DFT results

Task: estimate the detailed balance with unit sticking on optB88-vdW//rev-vdW-DF2 result for H₂ adsorbed on Si-terminated t-WSi₂(112) (remark: the same calculation in rev-vdW-DF2 missed its lab check on binding energies).
Answer: log10 of the desorption rate constant in s⁻¹ at 200 °C 11.1, log10 of the desorption rate constant in s⁻¹ at 300 °C 11.1 and log10 of the desorption rate constant in s⁻¹ at 400 °C 11.1

Task: estimate the HSE result for Mg replacing In, plus added H, near the interface of an amorphous HfO₂ layer on amorphous In₃GaZn₂O₈ (depth in a-In₃GaZn₂O₈ = 3.2 Å, relative to interface 1) (remark: one site in one model; the glass itself may hold the carrier; this method missed its lab check).
Answer: (+2/0) charge transition level above the a-In₃GaZn₂O₈ VBM 0.81 eV

Task: estimate the rev-vdW-DF2 result for an ordered monolayer of the alcohol C8H18O (R-OH → RO* + H*, R = octyl, H* on a surface anion) on bare anatase TiO₂(101) slab (2.58 molecules per square nanometre, with 1 in the computational cell) (remark: protons moved, so the layer isn't quite the equation's product).
Answer: number of gauche dihedrals in the tail chains 0 per cell, average number of bonds to the surface 1 per molecule and adsorbate oxygen to surface titanium bond length 2.24 Å

Q: What does r²SCAN give for an O atom (bonded to 3 In and 1 Zn; 3.26 Å from the defect) at an O vacancy (charge +2; the missing O was bonded to 3 In and 1 Zn; nearest metals In at 2.3 Å, Zn at 2.5 Å, In at 2.7 Å, In at 3.2 Å and In at 3.3 Å) in amorphous InZnO_x (In/Zn = 1/2) (remark: such values missed their lab check; a learned potential made the glass)?
A: The C_Q(¹⁷O) is 1.91 MHz and the ηQ is 0.58.

Q: What does r2SCAN + T-matrix and Boltzmann transport give for the point defect Y_Hf in baddeleyite-type HfO₂ (q = -1, defect density 1×10²⁰ cm⁻³, without phonon-carrier scattering) (remark: this method missed its lab check on dopants that give free carriers; the defect's scattering is probably a little low; the host's anharmonic force constants fit less well than usual)?
A: The average defect scattering rate of 1.5 THz phonons from the force-constant difference alone is 0.64 ns⁻¹, the average defect scattering rate of 2 THz phonons from the force-constant difference alone is 2.0 ns⁻¹, the average defect scattering rate of 3 THz phonons from the force-constant difference alone is 9.4 ns⁻¹, the average defect scattering rate of 4 THz phonons from the force-constant difference alone is 20 ns⁻¹, the average defect scattering rate of 6 THz phonons from the force-constant difference alone is 28 ns⁻¹ and the average defect scattering rate of 8 THz phonons from the force-constant difference alone is 55 ns⁻¹.

Task: estimate the B3LYP-D4/C-PCM result for the aqueous cleavage of the Ga-O bond of Ga(OH)2(H2O)-OIn(OH)2(H2O) (a cluster model of an oxide of In, Ga, Zn or Sn, such as IGZO or ITO) by F⁻ (3 further explicit waters, etchant at 1 mol/L, a path on which the metal first binds the new group) (remark: this method missed its lab check; the metal has fewer neighbors than in many solids, so may react far more easily than its film; the metal may hold too few waters; ωB97M-V's barriers on metals are below measured ones; forms with a further bridge, which can be much lower, were left out).
Answer: Gibbs free energy at 25 °C of the upper point relative to the lower point (points taken from the ωB97M-V barrier) 30.2 kJ mol⁻¹

Task: estimate the HSE06-D3(BJ) on r2SCAN+rVV10 geometries result for one Ne atom on free-standing pristine monolayer 1T-PtSe2 (at the equilibrium physisorption geometry).
Answer: computed zone-center energy gap in a periodic sheet of 48 atoms 1.93 eV

Q: What does r²SCAN give for an O atom (bonded to 2 In and 2 Ga; 2.69 Å from the defect) at interstitial H (charge -1; as H on metal; nearest metals Ga at 1.7 Å, In at 1.9 Å, Zn at 2.2 Å, Ga at 3.0 Å and In at 3.4 Å) in amorphous In-Ga-Zn-O (In:Ga:Zn = 3:1:2) (remark: such values missed their lab check; a learned potential made the glass; the structure isn't a minimum in HSE06; usually not the lowest form at this charge)?
A: The C_Q(¹⁷O) is -3.31 MHz and the ηQ is 0.76.

Q: What does HSE06 (partly with r2SCAN force constants) + T-matrix and Boltzmann transport give for B on C's site in 4H-SiC [P63mc] (4H polytype, quasi-cubic (k) C site, neutral, 1 unpaired electron, 1e20 defects/cm³) (remark: the same calculation in r2SCAN missed its lab check; leaves out scattering by the defect's spin or reorientation; rough, as its electronic state depends on the k-points; the force constants are rough)?
A: The phonon thermal conductivity normal to the c-axis at 300 K is 174 W m-1 K-1 and the c-axis lattice thermal conductivity κL at 300 K is 184 W m-1 K-1.

Task: estimate the r2SCAN+rVV10 with HSE06 band edges result for the point defect Si_S in 2H-WS₂ [P6₃/mmc, no. 194] (chemical potentials referenced to the elemental phases) (remark: not checked against measurements).
Answer: midgap formation energy 3.35 eV and favored charge state for the Fermi level at the gap center -1 e

Task: estimate the RPBE on r2SCAN geometries result for migration of the Cu interstitial in TaB₂ [P6/mmm, no. 191] (remark: not checked against measurements).
Answer: Em (3D) 3.42 eV, dissolution energy of Cu at the rate-limiting saddle point (reference: bulk copper) 9.15 eV, true interstitial energy above the ground-state configuration on a host lattice site 3.13 eV and interstitial migration energy Em along a path that never takes a substitutional site 0.28 eV

Q: What does r²SCAN give for a Ga atom (neighbours O at 1.84, 1.85 and 1.85 Å; nearest metal Zn at 3.13 Å; 1.65 Å from the defect) with the most spin in its sphere at an O vacancy (charge +1; the missing O was bonded to 2 Ga and 1 Zn; nearest metals Ga at 1.6 Å, Ga at 1.9 Å, Zn at 2.2 Å, Zn at 3.0 Å and Zn at 3.4 Å) in amorphous Ga-Zn oxide (Ga:Zn = 1:5) (remark: not checked against measurements; a learned potential made the glass; the structure isn't a minimum in HSE06; this method's Ga and In couplings were 30 to 70% too small in two measured radicals; the isotropic part lacks core polarization; this form is never the stable one in HSE06)?
A: The A_iso(⁶⁹Ga) is 1053 MHz, the smallest-magnitude principal value of the ⁶⁹Ga hyperfine tensor is 992 MHz, the principal ⁶⁹Ga HFCC (middle in magnitude) is 996 MHz and the principal value of A(⁶⁹Ga) with the largest magnitude is 1172 MHz.

Task: estimate the binary-encounter-Bethe (BEB) theory on Hartree-Fock orbitals with an ωB97M-V threshold result for gaseous ZnEt2(NCMe) (name: (acetonitrile)diethylzinc) (remark: not checked against measurements).
Answer: electron-impact ionisation rate coefficient for Maxwellian electrons at kT = 2 eV 7.3e-16 m³/s, electron-impact ionisation rate coefficient for Maxwellian electrons at kT = 3 eV 4.9e-15 m³/s, electron-impact ionisation rate coefficient for Maxwellian electrons at kT = 5 eV 2.9e-14 m³/s and electron-impact ionisation rate coefficient for Maxwellian electrons at kT = 10 eV 1.4e-13 m³/s

Task: estimate the r2SCAN-D4//ωB97X-D3(BJ) result for the reactant complex of the gas-phase addition MoO2I2 + CH3OH → Mo(OHCH2O)(OH)I2 (singlet) (remark: not checked against measurements).
Answer: H(298 K) − ΣH(free reactants, 298 K) -32.1 kJ mol⁻¹

Task: estimate the LAK result for hydrogen interstitial in an ruthenium(0001)/amorphous HfO₂/ruthenium(0001) stack (1.1 Å from the outermost electrode layer at interface 1, areal density 10.5×10¹³ cm⁻²) (remark: one site in one model).
Answer: number of electrons donated to the metal gate by the defect, Bader partitioning -0.29 and Bader partial charge of H -0.31 e

Q: What does B2GP-PLYP-D3(BJ)//ωB97X-D3(BJ) give for the gas-phase dissociation RuMe(CO)2 → Ru(CO)2 + CH3 (remark: not checked against measurements)?
A: The 0 K bond dissociation energy is 1.97 eV.

Q: What does r2SCAN+rVV10 give for AlCl₃ on an otherwise clean Ta(110) surface (coverage 0.81 per nm², reacted: split into Al (on Ta) and 3 × Cl (on Ta), 3 Al-Cl bonds opened) (remark: this method missed its lab check)?
A: The reactive adsorption energy (against half a free Al2Cl6 molecule) is -4.38 eV.

Task: estimate the ωB97M-V//r2SCAN+rVV10 result for the reaction O-H* + MoO2Cl2 → O-MoOCl2(OH)* on hydroxylated monoclinic ZrO2(-111), with 4.5 bridging OH per nm² (1.33 nm² cell) (remark: not checked against measurements).
Answer: ΔE_rxn (separated reactants → adsorbed products) -2.60 eV

Task: estimate the PBEsol ΔSCF on HSE06 geometries result for an O atom (bonded to 1 Si at 1.69 Å, 1 Zr at 2.09 Å and 1 Hf at 2.10 Å; 0.1 Å into the orthorhombic Hf0.5Zr0.5O2 from the interface) in a stack of interface model of orthorhombic Hf₀.₅Zr₀.₅O₂(100) on a-SiO₂ (remark: atoms' shifts narrowly missed their lab check; one small model of the interface; the alloy is an ordered stand-in).
Answer: O 1s core-level shift relative to the mean binding energy inside orthorhombic Hf₀.₅Zr₀.₅O₂ 0.71 eV, initial-state part of the O 1s shift (relative to the mean line inside the orthorhombic Hf0.5Zr0.5O2) 0.09 eV and final-state (screening) part of the O 1s shift (relative to the mean line inside the orthorhombic Hf0.5Zr0.5O2) 0.62 eV

Q: What does RPBE ΔSCF on r2SCAN+rVV10 geometries give for a Ru atom (in C8H10O2Ru; bonded to 6 C, and to W of the surface) of the adsorbed product of the step Ru(dmbd)(CO)3 → Ru(dmbd)(CO)2* + CO* (dmbd = 2,3-dimethylbutadiene) on clean W(110) surface (coverage 0.88 × 10¹⁴ cm⁻²) (remark: not checked against measurements; the product may have lower forms; less sure for a transition metal in a compound)?
A: The core-level Ru 3d5/2 binding-energy shift (relative to Ru bonded to 7 C in gaseous Ru(dmbd)(CO)3, after adding the adsorbate-free surface's work function) is -2.59 eV.

Task: estimate the DD-r2SCAN result for the point defect Mn_La in A-type La₂O₃ (charge-state-specific ground-state geometry) (remark: not checked against measurements).
Answer: V_rel (q = +2, EF = VBM) 3.5 Å^3 and relaxation volume at charge +2, Fermi level at the bottom of the conduction band 4.5 Å^3

Q: What does r2SCAN+rVV10 give for the (111) surface of cubic bixbyite In₂O₃, initially clean, following adsorption of 0.6 HCl nm⁻² (1.78 nm² supercell)?
A: The mean net atomic charge (Bader) of added Cl with 2 In neighbours is -0.69 e and the d_Cl-In (avg.), added Cl bound to 2 In is 2.731 Å.

Task: estimate the optB88-vdW//rev-vdW-DF2 result for the reaction HCOOH* → COOH* + H* on Mo(110) precovered with 10.7 F per nm² (1.12 nm² cell) (remark: the same calculation in rev-vdW-DF2 missed its lab check on clean surfaces' barriers; the layer has a lower arrangement that the search missed; the barrier may be too high, as the path starts above the reactants' lowest state; the layer rearranges into a higher form than its reference, and a lower one may exist).
Answer: ΔΔE_TS (covered − clean, each vs. gas phase) 0.34 eV

Task: estimate the ωB97M-V/SMD//B3LYP-D4 with no outer waters result for the aqueous H₂PO₄⁻ ion (singlet, protonated at phosphoryl O ×2; ligand, in any protonation state: phosphate).
Answer: net atomic charge of the most negative donor atom from IAO population analysis -1.15 e and highest IAO charge on any H atom 0.425 e

Task: estimate the r²SCAN result for an O atom (neighbours Ga at 1.83 Å (which has 3 O), Zn at 1.94 Å (4 O), Ga at 1.99 Å (5 O); 5.79 Å from the defect) at an O vacancy holding one H (charge 0; as H on metal; the missing O was bonded to 2 Ga and 1 Zn; nearest metals Zn at 1.9 Å, Ga at 1.9 Å, Ga at 2.3 Å, Zn at 3.3 Å and Ga at 3.3 Å) in amorphous GaZnO_x (Ga/Zn = 1/1) (remark: not checked against measurements; a learned potential made the glass; this form is never the stable one in HSE06).
Answer: ¹⁷O Fermi contact term -32.1 MHz, principal ¹⁷O hyperfine coupling constant of smallest magnitude -14.6 MHz, principal ¹⁷O HFCC (middle in magnitude) -14.9 MHz and ¹⁷O hyperfine tensor eigenvalue of greatest magnitude -67.0 MHz

Task: estimate the r²SCAN result for an O atom (bonded to 2 Ga and 1 Zn; 3.91 Å from the defect) at an O vacancy (charge +2; the missing O was bonded to 2 Ga and 1 Zn; nearest metals Ga at 2.1 Å, Ga at 2.7 Å, Zn at 2.7 Å, Ga at 3.4 Å and Zn at 3.9 Å) in amorphous InGaZnO₄ quenched at 270 K/ps (remark: such values missed their lab check; a learned potential made the glass).
Answer: C_Q(¹⁷O) 5.26 MHz and ηQ 0.07

Q: What does HSE06 (relaxed in HSE06) give for amorphous indium gallium oxide (1:5 In:Ga) with one O replaced by N (O site initially coordinated by four Ga (1.89, 1.93, 2.06, 2.28 Å), Fermi level at the CBM, chemical potentials from ½N₂ and ½O₂) (remark: a learned potential made the glass; not checked against measurements, and a related check on crystals missed; one site in one model; includes a lasting rearrangement of the glass)?
A: The defect formation energy, q = +1 is 6.54 eV.

Q: What does r2SCAN on r2SCAN+rVV10 geometries give for a Mo atom (in MoO2; bonded to 2 O, and to 2 Ir of the surface) of the adsorbed product of the step MoO2Cl* → MoO2* + Cl* (earlier: MoO2Cl2 dissociates at its bond to Cl) on clean Ir(111) surface (coverage 0.98 × 10¹⁴ cm⁻²) (remark: the product may have lower forms)?
A: The ground-state Bader charge of Mo is 1.89 e, the Mo Bader charge (core-hole state, incl. hole charge) is 1.44 e and the increase in the adsorbate's Bader electron population with the core hole (an overestimate of the charge transfer) is 1.23.

Q: What does ωB97M-V//r2SCAN+rVV10 give for the etch reaction CoCl2(s) + 2 H2(g) → CoH2(g) + 2 HCl(g) of solid CoCl₂ [R-3m] (remark: only r2SCAN+rVV10 has a lab check's verdict)?
A: The overall reaction energy, normalized per atom removed is 5.55 eV.

Task: estimate the RPBE + transition-state theory with r2SCAN vibrations result for Al_Y–V_Y defect complex in Al₃Y [P6₃/mmc, no. 194] (remark: the same calculation in r2SCAN missed its lab check on diffusion in compounds).
Answer: log₁₀(Dd / cm² s⁻¹) of the defect itself at 300 °C, perpendicular to the c axis -25.2

Q: What does HSE give for a near-interfacial H_i defect in a heterostructure of a-Al₂O₃ on bixbyite In₂O₃(001) (depth of 4.9 Å in amorphous Al₂O₃ from interface 2, 1 O neighbor(s) in charge state +1, 2 Al neighbor(s) in charge state -1) (remark: one site in one model; one charge is only metastable; this method missed its lab check)?
A: The (+1/-1) charge transition level above the a-Al₂O₃ VBM is 3.71 eV and the trap depth below the conduction band of amorphous Al₂O₃, +1/-1 transition is 1.73 eV.

Q: What does ωB97M-V//ωB97X-D3(BJ) give for the gas-phase dissociation Co(C2Me2)(CO)(NO)⁺ → Co(C2Me2)(CO)⁺ + NO (C2Me2: 2-butyne) (remark: not checked against measurements; spin-contaminated)?
A: The energy of dissociation at 0 K is 0.87 eV.